Compound; Space group; Case; Functional; Remark; Result
anticotunnite Mg2Si(1 0 0) slab; -; -; r2SCAN meta-GGA; -; "energy barrier for dissociating gaseous H2 on the surface (r²SCAN) 0.77 eV; H2 dissociated-state energy with the fragments next to each other (r2SCAN meta-GGA) 0.34 eV; ETS(H2 dissociation, r²SCAN) 0.77 eV"
Fe2AlSi3(2 0 1) slab; P4/nmm, tetragonal; -; r2SCAN meta-GGA; on (201), nearest to Fe; "energy barrier for dissociating gaseous H2 on the surface (r²SCAN) 0.07 eV; r2SCAN activation energy for dissociation of adsorbed H2 0.00 eV; ETS(H2 dissociation, r²SCAN) -0.69 eV; H2 dissociated-state energy with the fragments next to each other (r2SCAN meta-GGA) -1.06 eV"
marcasite-type RuAs2(1 0 1) slab; Pnnm, orthorhombic; -; r2SCAN meta-GGA; -; "energy barrier for dissociating gaseous H2 on the surface (r²SCAN) 0.59 eV; r2SCAN activation energy for dissociation of adsorbed H2 1.20 eV; ETS(H2 dissociation, r²SCAN) 0.59 eV; Ead (intact H2, r2SCAN) -0.61 eV; H2 dissociated-state energy with the fragments next to each other (r2SCAN meta-GGA) -0.62 eV"
Rh3InC(1 0 0) slab; Pm-3m, cubic; -; the study of a molecule's splitting in DFT (r2SCAN, on a path from the gas that only a learned potential relaxed); on the RhIn side of (100); energy barrier for dissociating gaseous H2 on the surface (r²SCAN) 0.00 eV
hexagonal TaSi2(0001) slab; -; -; r2SCAN meta-GGA; on (0001), with the saddle 0.46 eV below the gas; energy barrier for dissociating gaseous H2 on the surface (r²SCAN) 0.00 eV
Ti2AlSi3(0 0 1) slab; Amm2, orthorhombic; -; r2SCAN meta-GGA; on the first side of (001), nearest to Ti; "energy barrier for dissociating gaseous H2 on the surface (r²SCAN) 0.50 eV; r2SCAN activation energy for dissociation of adsorbed H2 0.80 eV; ETS(H2 dissociation, r²SCAN) 0.50 eV"
TiMo2Si6(0 0 1) slab; C222, orthorhombic; -; r2SCAN meta-GGA; on the MoSi2 side of (001), with the saddle 0.37 eV below the gas; energy barrier for dissociating gaseous H2 on the surface (r²SCAN) 0.00 eV
NbSiSb(0 0 1) slab; P4/nmm, tetragonal; -; r2SCAN meta-GGA; -; "energy barrier for dissociating gaseous H2 on the surface (r²SCAN) 1.16 eV; ETS(H2 dissociation, r²SCAN) 1.16 eV; H2 dissociated-state energy with the fragments next to each other (r2SCAN meta-GGA) 0.34 eV"
antiperovskite Ni3ZnC(1 0 0) slab; -; -; r2SCAN meta-GGA; on the NiZn side of (100), with the saddle 0.45 eV below the gas; energy barrier for dissociating gaseous H2 on the surface (r²SCAN) 0.00 eV
ThRh2Ge2(1 0 3) slab; I4/mmm, tetragonal; -; r2SCAN meta-GGA; on (103), nearest to Rh; "energy barrier for dissociating gaseous H2 on the surface (r²SCAN) 0.18 eV; r2SCAN activation energy for dissociation of adsorbed H2 0.34 eV; ETS(H2 dissociation, r²SCAN) 0.18 eV; H2 dissociated-state energy with the fragments next to each other (r2SCAN meta-GGA) 0.13 eV"
UFe8Al4(1 1 0) slab; I4/mmm, tetragonal; -; r2SCAN meta-GGA; on (110), nearest to Fe; "energy barrier for dissociating gaseous H2 on the surface (r²SCAN) 0.17 eV; H2 dissociated-state energy with the fragments next to each other (r2SCAN meta-GGA) -0.99 eV; ETS(H2 dissociation, r²SCAN) 0.17 eV"
Ni7Cd2B7(0 0 1) slab; Imma, orthorhombic; -; r2SCAN meta-GGA; on the second side of (001), nearest to Cd; "energy barrier for dissociating gaseous H2 on the surface (r²SCAN) 1.46 eV; ETS(H2 dissociation, r²SCAN) 1.46 eV; H2 dissociated-state energy with the fragments next to each other (r2SCAN meta-GGA) 0.33 eV"
PtGaAl(1 1 1) slab; F-43m, cubic; -; r2SCAN meta-GGA; -; "energy barrier for dissociating gaseous H2 on the surface (r²SCAN) 0.55 eV; ETS(H2 dissociation, r²SCAN) 0.55 eV; H2 dissociated-state energy with the fragments next to each other (r2SCAN meta-GGA) -0.06 eV"
Nd3Cu4Si4(1 2 1) slab; Immm, orthorhombic; -; r2SCAN meta-GGA; on (121), nearest to Cu; "energy barrier for dissociating gaseous H2 on the surface (r²SCAN) 0.08 eV; r2SCAN activation energy for dissociation of adsorbed H2 0.23 eV; ETS(H2 dissociation, r²SCAN) 0.08 eV"
ThAl2Si2(0001) slab; P-3m1, trigonal; -; r2SCAN meta-GGA; -; "energy barrier for dissociating gaseous H2 on the surface (r²SCAN) 0.95 eV; ETS(H2 dissociation, r²SCAN) 0.95 eV; H2 dissociated-state energy with the fragments next to each other (r2SCAN meta-GGA) 0.22 eV"
TiPtSi; Pnma; (210) surface; r2SCAN meta-GGA; on (210), nearest to Si and Ti; "energy barrier for dissociating gaseous H2 on the surface (r²SCAN) 0.07 eV; r2SCAN activation energy for dissociation of adsorbed H2 0.43 eV; ETS(H2 dissociation, r²SCAN) 0.07 eV; H2 dissociated-state energy with the fragments next to each other (r2SCAN meta-GGA) -0.03 eV"
Ru2AuAl3; Cmmm; (100) surface; the study of a molecule's splitting in DFT (r2SCAN, on a path from the gas that only a learned potential relaxed); on the RuAl side of (100); energy barrier for dissociating gaseous H2 on the surface (r²SCAN) 0.00 eV